Compound & Space group & Case & Theory & Remark & Defect formation energy [eV] \\
\hline
LiF$_2$H & R$\bar{3}$m, rhombohedral & neutral fluorine monovacancy ($\mathrm{V_{F}}$), 32 atoms per supercell, pure elements as reference & DFT (PBEsol) & - & 6.5 \\
CsNaPtAs$_2$ & C2/c, monoclinic & neutral sodium monovacancy ($\mathrm{V_{Na}}$), 30 atoms per supercell, pure elements as reference & HSE06 hybrid DFT & doubtful: it includes the strain energy of another functional's geometry & 1.6 \\
Pb$_3$Zr$_2$TiO$_9$ & P3m1, trigonal & neutral titanium-on-lead antisite defect ($\mathrm{Ti_{Pb}}$) (site 2 of 3), 30 atoms per supercell, pure elements as reference & r2SCAN+rVV10 & doubtful: it includes the strain energy of another functional's geometry & -0.3 \\
ordered LaIr$_2$Ge$_{0.5}$Si$_{1.5}$ & P$\bar{4}$m2, tetragonal & neutral native iridium interstitial ($\mathrm{Ir_{i}}$), 30 atoms per supercell, pure elements as reference & DFT (PBEsol) & - & 2.5 \\